Computed values

Fe2IrRh3Pt3 [Cm]
functional: TM
remark: not the ground state; doubtful: it includes the strain energy of another functional's geometry
energy relative to the composition-weighted average of Fe2Ir4Pt3 and Fe2Rh4Pt3 in their C2/m forms: -5.291 meV/atom